Calculated properties

Compound; Space group; Method; ν (Hill average); Longitudinal sound velocity vl (polycrystalline) [km/s]; Transverse elastic wave velocity in the polycrystal [km/s]; Debye temperature derived from elastic moduli [K]
cubic Au5Sc; F-43m; GGA-PBEsol; 0.380; 3.606; 1.586; 202.2